SnSi<sub>3</sub>C<sub>2</sub>Ge<sub>2</sub> (Pmm2) by GFN1-xTB (tight binding) => density of states within about 0.2 eV of the Fermi energy 0.200 states/eV per atom
TaPtSe<sub>4</sub> (C2/m), P = 4 GPa by DFT-LDA => density of states within about 0.2 eV of the Fermi energy 0.570 states/eV per atom